formula	space group	system	method	remark	result
an intermediate of the gas-phase silylation Cu(dmap)2 + SiHCl3 → Cu(SiCl3)(dmap) + Hdmap	-	doublet, whose only reacting bonds are the old Cu-O and the new H-O; Hdmap: 1-dimethylamino-2-propanol, dmap: 1-dimethylamino-2-propoxide	PW6B95-D3(BJ)//ωB97X-D3(BJ)	not checked against measurements	enthalpy relative to the separated reactants at 298 K 8.6 kJ mol⁻¹
non-crystalline SiO2 with 4.1 F atoms per square nanometre	-	etch step (*O)SiF3 + Cl(g) → *O• + SiClF3(g) (Cl• breaking the last Si-O back bond, from the Si side; once the site has reacted with 2 HF), initial first coordination shell of one Si: F at 1.56, 1.57, 1.57 Å and O at 1.60 Å, in-plane cell area 1.45 nm²	r2SCAN+rVV10	this method missed its lab check on barriers; one patch of a glass that a learned potential made; one site of one small amorphous model; semilocal DFT tends to lower or remove radicals' barriers; the surface is metastable, as it has a lower form; without the halogen atom's spin-orbit coupling	E_TS relative to the separated reactants 1.11 eV
adsorbate-free β-Si3N4(0001)	-	surface N atom (bonded to 3 Si; 0.4 Å below the adsorbate-free surface's top heavy atom; N-Si 1.72 to 1.87 Å) beside reacted MoF6 (split into F3Mo (on N) and 3 × F (on Si)), surface concentration Γ = 0.67 nm⁻²	r2SCAN ΔSCF on r2SCAN+rVV10 geometries	its lab check passed, but had no case like this; the surface is metastable, as it has a lower form; other products may be lower	binding energy E_b of the nitrogen 1s level with respect to the vacuum level of the surface without adsorbates (calibrated to one measured line) 402.54 eV; ΔE_B(N 1s) relative to the substrate line -0.10 eV; initial-state part of BE(N 1s) − BE(substrate N 1s) 0.00 eV; final-state (screening) contribution to the N 1s binding energy shift from the substrate line -0.10 eV
dissociation of adsorbed SiI3 into adsorbed SiI2 and I on Ni/Si-terminated NiSi(010) (b < a < c setting)	-	-	RPBE//rev-vdW-DF2	not checked against measurements; an adsorbate has partly split	reaction energy with each species adsorbed separately -0.95 eV
WC	P-6m2	WC-type structure, in tension along [10-11], other stresses relaxed	DFT-r2SCAN	-	lateral strain ε_lat normal to the plane containing the load axis and [-12-10] at 13.8% longitudinal tensile strain -3.1 %; lateral strain ε_lat normal to the plane containing the load axis and [-12-10] at 15% longitudinal tensile strain -3.7 %
H3PO4-aided Si-O hydrolysis step in aqueous etching of Al silicate (cluster model SiF3-OAl(OH)2(H2O))	-	associative pathway, 3 additional explicit waters, etchant concentration 1 mol/L	ωB97M-V/C-PCM//B3LYP-D4	this method missed its lab check; includes the metal's uptake of water; the metal may hold too few waters; forms with a further bridge, which can be much lower, were left out	ΔG(TS4) vs. separated reactants (Si–O cleavage, 25 °C) 24.8 kJ mol⁻¹; ΔG(separated reactants → product complex) at 25 °C -35.3 kJ mol⁻¹
one iron atom on free-standing monolayer 1H-MoSe2 with a vacancy of one molybdenum and all its six selenium neighbours	-	-	RPBE on r2SCAN+rVV10 geometries	not checked against measurements; the empty opening is metastable; a trap on the path costs more to leave; assumes that the spin changes freely; leaving the opening costs more	through-sheet diffusion barrier from where the atom lands 0.09 eV
adsorbate-free W (110) facet	-	C atom (bonded to O and W; one of 3 alike) of intact adsorbed W(CO)6, surface concentration Γ = 0.88 nm⁻²	r2SCAN on r2SCAN+rVV10 geometries	partly dissociated, with a bond stretched by over 18%; at best metastable, as a reacted form is lower	Bader charge on C in the ground state 0.90 e; Q_Bader of C (final state, incl. core-hole charge) 0.25 e; change in adsorbate Bader electron population from the ground state to the core-hole state (overestimates electron transfer) 0.93; spread of initial-state C 1s binding-energy shifts over like sites (maximum minus minimum) 0.23 eV
cubic GaAs	-	gallium-site hafnium, charge-neutral paramagnetic centers with 1 unpaired electron, N_def = 1×10^20 cm^-3	r2SCAN + T-matrix and Boltzmann transport	this method missed its lab check; leaves out scattering by the defect's spin or reorientation; the force constants are rough; sensitive to a small gap between the defect's levels	k_L (T = 200 K) 29.0 W/m-K; k_L (T = 400 K) 17.1 W/m-K; k_L (T = 600 K) 12.2 W/m-K
an extra W atom in amorphous W50Si20N30	-	relaxed from the largest voids, mean over sites	DFT-r2SCAN	not checked against measurements; a learned potential made the glass; an estimate, as the glass settled further at some sites	insertion energy relative to bulk W 0.73 eV
Ni-Al compound NiAl3	Pnma	(001) surface, cementite-type structure, axes c < a < b, 19.0 Å slab, relaxed in the 1×1 cell, cut between atomic planes 1.10 Å apart, with Al outermost on both sides, for the Ni atom 0.79 Å below the outermost atom	DFT-r2SCAN	-	atomic displacement along the outward surface normal from the bulk-truncated position -0.14 Å; magnitude of the lateral shift from the unrelaxed bulk position 0.01 Å; Bader effective charge Q -3.60 e; closest Ni-Al contact 2.34 Å
gallium aluminum nitride GaAl7N8	Cm	aluminum-site rhenium, ordered alloy, Wyckoff position 4b, coordinated by 4 N at an average distance of 1.89 Å	DD-RSH-CAM	-	nearest-neighbour Re–N distance, charge state +1 1.90 Å; Δr(Re) from the lattice site, q = +1 0.24 Å; nearest-neighbour Re–N distance, charge state 0 1.98 Å; Δr(Re) from the lattice site, q = 0 0.36 Å; nearest-neighbour Re–N distance, charge state -1 2.11 Å; Δr(Re) from the lattice site, q = -1 0.13 Å